At the harmonic transition-state theory on rev-vdW-DF2 level, scission of chemisorbed Mo(CO) into adsorbed Mo and adsorbed CO on Si-terminated Mo3Si(110) (remark: this method missed its lab check on barriers; an earlier saddle may be higher) shows a log10(kf/s⁻¹) at 200 °C of 8.3, a log10(kf/s⁻¹) at 300 °C of 8.9, a log10(kf/s⁻¹) at 400 °C of 9.4 and a log10(k_rev/s⁻¹) at 300 °C, per site at unit coverages of 10.1.
At the harmonic transition-state theory on r²SCAN+rVV10//rev-vdW-DF2 level, the dissociation step *RuH(PF2)2(PF3) → *RuH(PF2)2 + *PF3 on the (0001) facet of Ru (remark: the same calculation in rev-vdW-DF2 missed its lab check on barriers; only an estimate, as no saddle converged) shows a log10(kf/s⁻¹) at 200 °C of -1.4, a log10(kf/s⁻¹) at 300 °C of 1.1, a log10(kf/s⁻¹) at 400 °C of 2.9 and a log10(k_rev/s⁻¹) at 300 °C, per site at unit coverages of 0.8.
According to harmonic transition-state theory on r²SCAN+rVV10//rev-vdW-DF2, NH3(a) + Cl(a) → NH2(a) + HCl(a) on tetragonal MoSi2(112) (Si-terminated) (remark: the same calculation in rev-vdW-DF2 missed its lab check on barriers; a lower minimum lies just before the saddle) has a 200 °C forward rate constant per site at unit coverages, log10(k/s⁻¹) of 1.4, a 300 °C forward rate constant per site at unit coverages, log10(k/s⁻¹) of 3.7 and a 400 °C forward rate constant per site at unit coverages, log10(k/s⁻¹) of 5.3.
According to harmonic transition-state theory on optB88-vdW//rev-vdW-DF2, NH2(ads) → NH(ads) + H(ads) on the Ir(211) surface (remark: the same calculation in rev-vdW-DF2 missed its lab check on barriers) has a log10(kf/s⁻¹) at 200 °C of -0.1, a log10(kf/s⁻¹) at 300 °C of 2.2, a log10(kf/s⁻¹) at 400 °C of 3.9 and a log10(k_rev/s⁻¹) at 300 °C, per site at unit coverages of 1.8.